tetragonal Ni2PdSc (P4/mmm); DFT-r2SCAN; stiffness matrix element C11 235 GPa; stiffness matrix element C12 127 GPa; stiffness matrix element C13 124 GPa; stiffness matrix element C33 227 GPa; stiffness matrix element C44 99.5 GPa; stiffness matrix element C66 87.4 GPa
VCo2Pt6 (Fmmm); DFT-r2SCAN; stiffness matrix element C11 342 GPa; stiffness matrix element C12 175 GPa; stiffness matrix element C13 218 GPa; stiffness matrix element C22 345 GPa; stiffness matrix element C23 175 GPa; stiffness matrix element C33 340 GPa
CuTiF6 (P-1); DFT-r2SCAN; stiffness matrix element C44 34.6 GPa; stiffness matrix element C55 35.3 GPa; stiffness matrix element C66 26.5 GPa; stiffness matrix element C14 17.2 GPa; stiffness matrix element C15 -2.0 GPa; stiffness matrix element C16 4.3 GPa
orthorhombic MgPtSe2 (Immm); r2SCAN+rVV10; stiffness matrix element C44 11.5 GPa; stiffness matrix element C55 25.0 GPa; stiffness matrix element C66 20.8 GPa
Sr3Mg7Ge4 (C2/m); DFT-r2SCAN; stiffness matrix element C11 102 GPa; stiffness matrix element C12 19.7 GPa; stiffness matrix element C13 14.6 GPa; stiffness matrix element C22 99.9 GPa; stiffness matrix element C23 31.3 GPa; stiffness matrix element C33 76.8 GPa
MnSnTeO6 (P321); r2SCAN+U; stiffness matrix element C11 269 GPa; stiffness matrix element C12 117 GPa; stiffness matrix element C13 109 GPa; stiffness matrix element C33 188 GPa; stiffness matrix element C44 63.5 GPa; stiffness matrix element C14 2.1 GPa
tetragonal FeMn4Rh5 (P4/mmm); DFT-r2SCAN; stiffness matrix element C11 293 GPa; stiffness matrix element C12 143 GPa; stiffness matrix element C13 139 GPa; stiffness matrix element C33 283 GPa; stiffness matrix element C44 108 GPa; stiffness matrix element C66 104 GPa
triclinic CuF6Pb (P-1); DFT-r2SCAN; stiffness matrix element C45 -3.3 GPa; stiffness matrix element C46 -1.1 GPa; stiffness matrix element C56 18.5 GPa
orthorhombic Co5La2Si4 (Fmmm); DFT-r2SCAN; stiffness matrix element C44 91.6 GPa; stiffness matrix element C55 94.2 GPa; stiffness matrix element C66 76.7 GPa
orthorhombic B4MnVW2 (Pmm2); DFT-r2SCAN; stiffness matrix element C11 585 GPa; stiffness matrix element C12 167 GPa; stiffness matrix element C13 166 GPa; stiffness matrix element C22 517 GPa; stiffness matrix element C23 179 GPa; stiffness matrix element C33 584 GPa
triclinic CoO9Se3Sr2 (P-1); r2SCAN+U; stiffness matrix element C11 71.1 GPa; stiffness matrix element C12 29.1 GPa; stiffness matrix element C13 41.9 GPa; stiffness matrix element C22 71.7 GPa; stiffness matrix element C23 32.8 GPa; stiffness matrix element C33 79.4 GPa
monoclinic ordered Ba0.5Sr1.5Ir (C2/m); r2SCAN+rVV10; stiffness matrix element C46 -5.0 GPa